Simulation summary

Within ωB97M-V//ωB97X-D3(BJ), the gas-phase dissociative electron attachment e⁻ + SnCl2(OtBu) → SnCl(OtBu)⁻ + Cl (remark: not checked against measurements) is found to have a thermochemical threshold at 0 K of 0.74 eV. Si substituting for Co at the coincidence interface of B20 CoSi(001) with bcc Ta(110) (one antisite atom per 1.15 nm², matched at 6:15 surface cells, rotated by 1°, Ta strained by 2.7% and -3.2%) was studied in DFT (r2SCAN) (remark: this method missed its lab check; an idealized interface, with no sites tried inside the Ta; the host has moments that may be an artifact; the interface was relaxed in a higher electronic state; the conductor would break within itself first), where its antisite-induced change in work of separation (Rice–Wang, per atom, antisite on the Ta fracture surface, negative if embrittling) equals -0.24 eV and its change in the work of separation per area (antisite atom on the Ta fracture surface) equals -0.03 J/m². the isolated neutral Kr–Ba diatomic system (head-on impact, CM-frame energies, lowest electronic state obtained) was studied in scalar-relativistic r2SCAN (remark: not checked against measurements), where its internuclear separation at closest approach for E = 1000 eV equals 0.697 Å and its internuclear separation at closest approach for E = 3000 eV equals 0.4901 Å. Within transition-state theory on r2SCAN+rVV10, the reaction [C2H5O]* + Ru(EtCp)2 → EtCp* + [C2H5O]Ru(EtCp) (Ru(EtCp)2 = bis(ethylcyclopentadienyl)ruthenium) at a full inhibitor layer of ethanol (bound by EtOH → C2H5O* + ½ H2; 6.7 per nm²) on clean (100)-oriented TiN surface (1.78 nm² slab cell, gas phase at 10 Pa) (remark: not checked against measurements; from a constrained structure, not a true saddle; with estimated vibrations) is found to have a log10 of the forward prefactor in s⁻¹ at 250 °C, with the adsorbed state as the initial state of 13.1 and a decadic logarithm of the rate coefficient in s⁻¹ for reaction out of the adsorbed state at 250 °C of -69.0. Within PBEsol on rescaled r2SCAN geometries, a freestanding 0.77 nm (100) film of nickel monosilicide in Pnma (atomic layers: 12, termination: Si on Ni (both surfaces), as-cut outer layer spacing: 0.87 Å, adsorbate: Cl (ordered, top surface), coverage: 5.4 atoms/nm²) (remark: this method missed its lab check on elements' work functions) is found to have a work function Φ averaged over both faces of 4.76 eV. Within r2SCAN+rVV10, isopropoxodimethylaluminium adsorbed on a full inhibitor layer of (dimethylamino)trimethylsilane (bound by SiMe3(NMe2) + H* → SiC3H9* + C2H7N; 2.8 per nm²), less one molecule per cell, on a-SiO2 with an OH site density of 4.1 sites/nm² (lateral cell area: 1.45 nm²) (remark: one patch of a glass that a learned potential made; the slab has a lower form) is found to have a shortest adsorbate–surface Al–O distance (Al of the adsorbate, O of the surface) of 1.99 Å, an Al height of the precursor above the pristine layer's top heavy atom of -0.2 Å and a total Bader charge of the adsorbed molecule of 0.03 e. Within PBEsol ΔSCF on r2SCAN+rVV10 geometries, an F atom (bonded to Mo; one of 3 alike) of intact adsorbed MoF6 on pristine W(110) (surface coverage 0.88 nm⁻²) (remark: not checked against measurements; partly dissociated, with a bond stretched by over 18%; at best metastable, as a reacted form is lower) is found to have a F 1s CLS vs. Mo-bonded F in gas-phase MoF6 (WF of the adsorbate-free surface added) of -4.66 eV. the aqueous oxidation of the Si-Si bond of SiH(GeH3)2-SiH3 (a cluster model of SiGe) by HO2⁻ (1 M etchant, +3 explicit H2O, multi-step oxidation) was studied in ωB97M-V/SMD//B3LYP-D4 (remark: this method missed its lab check), where its electronic energy ΔE of the prereaction complex referenced to the free reactants equals -32.9 kJ mol⁻¹, its electronic energy change from the separated reactants to the first transition state (forming the Si-O bond) equals -26.3 kJ mol⁻¹, its electronic energy of the intermediate relative to the separated reactants (with the bond whole) equals -44.2 kJ/mol, its electronic energy of the second transition state relative to the separated reactants (Si-O forms, Si-Si breaks and O-O breaks) equals -6.7 kJ/mol and its Eel(product complex) − Eel(separated reactants) equals -543.8 kJ mol⁻¹. Within transition-state theory on optB88-vdW//r2SCAN+rVV10, (ethylcyclopentadienyl)(pyrrolyl)ruthenium adsorbed on amorphous Si3N4 with surface densities of 4.3 NH2 and 4.3 NH per nm² (1.16 nm² slab cell, gas phase at 10 Pa) (remark: not checked against measurements; one patch of a glass that a learned potential made; the slab has a lower form) is found to have a common logarithm of the fraction of sites occupied by the intact molecule at equilibrium at 250 °C, disregarding reactions of -4.1. Within RPBE//rev-vdW-DF2, the ligand dissociation step Al(N(CH3)2)F_ads → AlF_ads + N(CH3)2_ads on the Al-terminated RuAl(100) slab is found to have a reaction barrier measured from the adsorbed reactant of 1.00 eV. An O atom (bonded to 1 In, 2 Ga and 1 Zn at 1.87 to 2.28 Å) in amorphous InGaZnO4 (cooled at 3 K/ps) (defect-free, quenched sample 8) was studied in r2SCAN with semicore states (remark: such values missed their lab check; a learned potential made the glass), where its ¹⁷O QCC (C_Q) equals 4.57 MHz. Within LDA on r2SCAN+rVV10 geometries, an isolated slab with 6 metal-atom layers built from bulk non-polar Pbcn Hf0.5Zr0.5O2 in the (100) orientation (Miller indices referred to a 4.9 × 5.7 × 5.2 Å cell, alternating Hf and Zr planes, 2 H2O adsorbed per 30 Å² cell on each surface) (remark: not checked against measurements) is found to have an energy measured from the monoclinic (P21/c) bulk and a reservoir of free H2O at 0 K of 81.5 meV per cation and an E_rel of the parent crystal (reference: bulk monoclinic P21/c) of 194.4 meV per cation.